DFT results

VPt3 [Pm-3m], (111) surface, 6.8 Å film | DFT-PBE | density of states within about 0.2 eV of the Fermi level: 1.310 states/eV per atom | spin polarisation near the Fermi level: 47.34 % | largest spin moment on one atom: 1.399 μB
BeCo2Si [Fm-3m], (110) surface, 9.4 Å film | DFT-PBEsol | density of states within about 0.2 eV of the Fermi level: 0.541 states/eV per atom
PdTeSe [P3m1], (11-20) surface, 9.7 Å film | DFT-PBE | density of states within about 0.2 eV of the Fermi level: 0.317 states/eV per atom
C2HfZr (11-20) surface [P-6m2], slab thickness = 8.3 Å | DFT (r2SCAN) | density of states within about 0.2 eV of the Fermi level: 0.370 states/eV per atom
rock-salt AsSn (001) surface, slab thickness = 14.3 Å | RPBE+D3 (remark: doubtful) | density of states within about 0.2 eV of the Fermi level: 0.413 states/eV per atom
Sb2Th, thin film exposing the (100) face, thickness ~9 Å, Bi replacing the outermost Sb atoms | DFT-PBEsol (remark: doubtful) | density of states within about 0.2 eV of the Fermi level: 0.731 states/eV per atom
CoNiRu (11-20) surface [P3m1], slab thickness = 6.5 Å | DFT-PBEsol | density of states within about 0.2 eV of the Fermi level: 1.537 states/eV per atom | spin polarisation near the Fermi level: -20.75 % | largest spin moment on one atom: 1.807 μB
Ti2GaSi, (010) film, about 10 Å thick (on the ordered crystal's own axes), with Ge for the outermost Ga | DFT (LDA) | density of states within about 0.2 eV of the Fermi level: 0.895 states/eV per atom | spin polarisation near the Fermi level: -1.74 % | largest spin moment on one atom: 0.755 μB
Co3NiSi2 [P21/m], (010) surface, 3.7 Å film | r2SCAN+rVV10 | density of states within about 0.2 eV of the Fermi level: 1.430 states/eV per atom
Ge2MoSi2Ta (100) surface [C2/m], slab thickness = 16.3 Å | DFT-PBE | density of states within about 0.2 eV of the Fermi level: 0.471 states/eV per atom
HfSe2SnTe2 [Pm] | DFT (LDA) | density of states within about 0.2 eV of the Fermi level: 0.241 states/eV per atom
CsCl-type AlRh (110) surface, slab thickness = 6.4 Å | DFT (LDA) | density of states within about 0.2 eV of the Fermi level: 0.504 states/eV per atom
PtSiSr (001) surface [P2_13], slab thickness = 9.8 Å | DFT-PBE | density of states within about 0.2 eV of the Fermi level: 0.537 states/eV per atom
GeNi2Si [P2_1/m] | DFT-PBE (remark: doubtful) | density of states within about 0.2 eV of the Fermi level: 0.289 states/eV per atom
CNZr2 (010) surface [C2/m], slab thickness = 8.2 Å | DFT-PBE | density of states within about 0.2 eV of the Fermi level: 0.312 states/eV per atom
ZrNbCN [R3m], (11-20) surface, 8.0 Å film | DFT-PBEsol (remark: doubtful) | density of states within about 0.2 eV of the Fermi level: 0.403 states/eV per atom
Cu3InO2 (0001) surface [R-3m], slab thickness = 9.8 Å | DFT-PBE | density of states within about 0.2 eV of the Fermi level: 0.050 states/eV per atom
mattagamite (CoTe2), (010) facet, slab thickness = 12.6 Å | DFT-PBEsol | density of states within about 0.2 eV of the Fermi level: 0.545 states/eV per atom
ZrTiNbN3 [Imm2], (010) surface, 6.6 Å film | DFT-PBE | density of states within about 0.2 eV of the Fermi level: 0.397 states/eV per atom
GeSc (001) surface [Cmcm], slab thickness = 9.3 Å | DFT (LDA) | density of states within about 0.2 eV of the Fermi level: 0.503 states/eV per atom
CaF2-type CoSi2 (110) surface, slab thickness = 3.8 Å | DFT (LDA) | density of states within about 0.2 eV of the Fermi level: 0.642 states/eV per atom
GeNiPdSi (110) surface [Pmm2], slab thickness = 4.7 Å | DFT (r2SCAN) | density of states within about 0.2 eV of the Fermi level: 0.305 states/eV per atom
MoNbS4 [C2/m], two-dimensional structure, 2L | r2SCAN+rVV10 | density of states within about 0.2 eV of the Fermi level: 0.411 states/eV per atom
NaTl-type LiZn | PBE+D3(BJ) | density of states within about 0.2 eV of the Fermi level: 0.316 states/eV per atom | mean Fermi velocity: 9.937 10⁵ m/s